WMoO6 [P21] (+1.5% uniaxial strain along [010]) was studied in DFT-PBEsol, where its volume equals 14 Å³ per atom.
Within PET-OMAD-S (machine-learned potential), cubic W4RbCsS12 [F-43m] (remark: without LO-TO splitting) is found to have an ω_max(Γ) of 466 cm⁻¹.
Within DFT-PBE, trigonal TaSiC2 [P3m1] (+3% biaxial strain in (0001), no Poisson relaxation) is found to have a D(E) averaged from about 0.4 eV below to about 0.4 eV above E_F of 0.288 states/eV per atom.
trigonal CaMg2PBi [P3m1] (+3.6% biaxial strain in (11-20), no Poisson relaxation) was studied in WC (remark: doubtful: the gap is so narrow that the bands may be inverted), where its hole conductivity effective mass (directional harmonic mean) equals 0.153 mₑ.
Within BLYP, rhombohedral Bi7Sb [R3m] (remark: doubtful: it relaxed to a cell whose proportions differ from the given one's by over 8%) is found to have a volume of 42 Å³ per atom.
tetragonal IrSrBaO4 [I4mm] ([100], [001] shear strain component = +4.5%) was studied in DFT-PBE, where its D(E) averaged from about 0.2 eV below to about 0.2 eV above E_F equals 0.533 states/eV per atom.
cubic AgYCs2Cl6 [Fm-3m] (-2% isotropic strain within the (001) plane) was studied in DFT-PBEsol, where its D_calc equals 3.880 g/cm³, its mean nearest-neighbor separation equals 2.806 Å, its d_min(Cl–first shell) equals 2.582 Å, its maximum first-shell bond length around chlorine equals 2.779 Å and its (001) out-of-plane strain equals 2.037 %.
Within revTPSS, Hg4SSe3 [P3m1] (remark: doubtful: it includes the strain energy of another functional's geometry) is found to have a ΔE_f of -0.1 eV per atom.
tetragonal CrTeO6 [P4mm] (at a pressure of 5 GPa) was studied in PET-MAD-S 1.6 (machine-learned potential), where its volume equals 13 Å³ per atom.
monoclinic GaZn2AgO4 [P2/m] (at a pressure of 6 GPa) was studied in PBE+D3, where its hole conductivity effective mass (directional harmonic mean) equals 0.663 mₑ.
Within PBE+D3(BJ), HfPtS4 [P2/m] (+1.6% biaxial strain in the (100) plane) is found to have a volume of 20 Å³ per atom.
tetragonal CuY2S4 [I4/mmm] was studied in SevenNet-0 (machine-learned potential), where its lowest optical phonon frequency at Γ (imaginary shown as negative) equals -103.2 cm⁻¹.
hexagonal Nb2TaCN2 [P-6m2] was studied in DFT-PBEsol, where its D(E) averaged from about 0.2 eV below to about 0.2 eV above E_F equals 0.404 states/eV per atom, its directionally averaged bare plasma frequency equals 3.990 eV, its bare in-plane plasma frequency ω_p,ab equals 4.710 eV, its ρ_0λ averaged over transport directions equals 13.60 10⁻¹⁶ Ω m², its basal-plane ρλ equals 10.10 10⁻¹⁶ Ω m² and its ρλ along the c-axis equals 44.25 10⁻¹⁶ Ω m².
Within SevenNet-0 (machine-learned potential), a sheet of TiSn2S4Se2 is found to have a ΔE_f of -0.7 eV per atom.
Within MACE-MPA-0 (machine-learned potential), tetragonal HfH2 [I4/mmm] (fixed TiH2 cell) (remark: doubtful: it relaxed to a cell whose proportions differ from the given one's by over 8%) is found to have a lowest optical phonon frequency at Γ (imaginary shown as negative) of 1330 cm⁻¹.
Within DFT (LDA), tetragonal Nb3Si [P42/n] (fixed Zr3Si cell) is found to have a D(E) averaged from about 0.4 eV below to about 0.4 eV above E_F of 0.907 states/eV per atom.